Simulation summary

* BiSeI (Pnma), (010) surface, 4.2 Å film: PBEsol ionization potential (IP) 6.1 eV; vs lab value: BiSeI (Pnma): ionisation energy = 6.3 eV (approximate, BiOI contamination on sample surface)
* ordered Si₀.₅Ge₀.₂₅Sn₀.₂₅(110) (Fmm2), H-terminated 13.0 Å slab: HISS ionization potential (IP) 4.9 eV